Calculated properties

[r2SCAN-D4//ωB97X-D3(BJ)] gaseous SeMe(OSiMe3), name: methyl(trimethylsiloxo)selenium (remark: not checked against measurements): VIE = 8.03 eV, adiabatic IE = 7.51 eV, adiabatic electron affinity EA_ad = 0.91 eV, vertical detachment energy (VDE) of the anion = 2.57 eV
[r2SCAN ΔSCF on r2SCAN+rVV10 geometries] pristine iridium (111) substrate, surface Ir atom (bonded to 9 Ir, and to Mo of the adsorbate; 0.1 Å above the adsorbate-free surface's top heavy atom) beside the adsorbed product of the step MoO2Cl2 → MoOCl2* + O*, adsorbed at an areal density of 0.98/nm² (remark: its lab check passed, but had no case like this; the product may have lower forms): E_B(Ir 4f7/2) (E_F = 0, calibrated to one experimental line) = 60.81 eV, E_B(Ir 4f7/2) − E_B(substrate Ir 4f7/2) = 0.00 eV, initial-state component of the Ir 4f7/2 binding energy shift with respect to the substrate line = -0.16 eV, final-state (screening) contribution to the Ir 4f7/2 binding energy shift from the substrate line = 0.16 eV
[PBEsol on r2SCAN geometries] cubic Mo3Si in Pm-3n, vacancy-assisted silver migration, Mo-substitutional, in a pair with V_Mo, rich limits at Δμ_i = 0 or zero vacancy formation energy, whichever is reached first, without other compounds (remark: the same calculation in r2SCAN missed its lab check; an upper bound; diffusion in real samples may be far faster): Q with thermal equilibrium vacancies (Mo-rich limit) = 4.22 eV, Q with thermal equilibrium vacancies (Si-rich limit) = 3.72 eV
[RPBE] tetragonal Al3Zr in I4/mmm, carbon in an interstitial position paired with an aluminum monovacancy (C(i)–V(Al)), vacancy on the 4e Al site, in a hole beside the vacant site, D023 structure (remark: not checked against measurements): formation energy relative to that of off-center C on Al's site, at the 4e Al site = -0.55 eV, ΔE_f relative to the most stable C site (Al-rich limit set by E_f = 0 for a native defect) = 1.54 eV, ΔE_f relative to the most stable C site (Zr-rich limit set by E_f = 0 for a native defect) = 0.69 eV, ΔE_f relative to the most stable C site (midpoint chemical potentials) = 1.10 eV
[r2SCAN] amorphous Ga-Zn-O with Ga:Zn = 2:1, Zn atom (with a share of the trapped electrons; neighbours O at 2.10, 2.12 and 2.14 Å; nearest metal Ga at 2.43 Å; 4.0 Å from the defect) at interstitial H (charge -1; as a hydroxyl; nearest metals Ga at 2.4 Å, Zn at 2.7 Å, Ga at 2.8 Å, Ga at 3.0 Å and Ga at 3.0 Å) (remark: such values missed their lab check; a learned potential made the glass; metals trap two of the electrons): nuclear quadrupole coupling constant C_Q of ⁶⁷Zn = -18.3 MHz, electric-field-gradient (EFG) asymmetry η = 0.85
[harmonic transition-state theory on r2SCAN+rVV10//rev-vdW-DF2] reaction Pt(CH3)2(CO)2* → Pt(CH2)(CH3)(CO)2* + H* on Si-terminated PtSi(011) (axes b < a < c) precovered with 2.5 H per nm², A = 1.58 nm² (remark: the same calculation in rev-vdW-DF2 missed its lab check on clean surfaces' barriers; may be too fast, as any rise to the separated fragments isn't counted): log10 of the unblocked reaction probability per gas-surface encounter at 300 °C (no blocking by the layer) = -2.0
[r2SCAN] cubic Mo in Im-3m, pair of substitutional ruthenium (replacing molybdenum) and interstitial hydrogen atoms, separated by 4.76 Å, 1 host atom adjacent to both, 4 Mo around H, 108-site supercell: relaxation volume change ΔV_rel on pairing = 0.0 Å³, maximum host-atom displacement = 0.12 Å, Bader charge on Ru = -0.83 e, shortest Ru-Mo interatomic distance = 2.74 Å, distance of the ruthenium atom from its nominal lattice position = 0.01 Å, Bader charge on H = -0.53 e
[DD-PBE0 on HSE06 geometries] wurtzite GaN in P63mc, As on N's site next to Ca on Ga's site, charge +2, spin 1/2, about C1 symmetry, nucleus: Ga with 3 N at 1.90 to 1.94 Å and 1 As at 2.38 Å, 2.38 Å from the atom with the most spin (remark: the isotropic part lacks core polarization): isotropic hyperfine parameter a(⁶⁹Ga) = -5.59 MHz, axial hyperfine coupling constant b of ⁶⁹Ga (with A∥ = a + 2b) = 17.1 MHz
[PBEsol + Landauer transport] Mo in fcc Cu (at the Σ3 (112)[1-10] STGB), dopant on Cu site, 3.19 dopant atoms/nm² (remark: the same calculation in r2SCAN missed its lab check on pure metals' clean boundaries; what a magnetic solute adds depends strongly on the functional; the functionals differ on the solute's moment; may not be converged; its magnetic state is unsure): ΔRA relative to the clean boundary = 0.998 fΩ m², specific resistance = 1.10 fΩ m², mean probability of electron backscattering at the interface = 55.4 %, specific Landauer conductance (per unit area) = 0.5030 ×10¹⁵ S/m²
[RPBE on rescaled r2SCAN geometries] tetragonal O2Ru in P42/mnm, carbon trapped by the oxygen vacancy, C with 3 Ru neighbors, incl. vacancy formation, μ_C from diamond, μ_O from pure O (remark: not checked against measurements; run without spin, though r2SCAN would give the crystal moments): heat of solution without zero-point correction = 3.17 eV
[r2SCAN] monoclinic GaInO4Zn in P2/m, indium monovacancy paired with hydrogen in an interstitial position (V(In)–H(i)), cation-ordered model, 6-fold O-coordinated In site, mean neighbour distance 2.19 Å, spin moment 2 μB at charge +2 and 1 μB at charge +1 (remark: the same atoms are lower as another defect; one charge would lose its carrier to a band; such energies were too low in their lab check): vertical emission energy for recombination of a conduction band electron with the defect in charge state +2 = 0.37 eV, vertical photoionization energy for hole emission from charge state +2 = 1.42 eV
[harmonic transition-state theory on r2SCAN+rVV10//rev-vdW-DF2] the reaction AlH(CH3)2* → Al(CH3)2* + H* on Al/Ir-terminated IrAl(110) precovered with 7.8 Cl per nm², 1.02 nm² cell (remark: the same calculation in rev-vdW-DF2 missed its lab check on clean surfaces' barriers; the saddle has no imaginary mode on a rigid slab; the layer rearranges into a higher form than its reference, and a lower one may exist; any barrier to entering the layer is left out; the saddle is mainly another motion than the bond's breaking): log10 of the unblocked reaction probability per gas-surface encounter at 300 °C (no blocking by the layer) = 0.0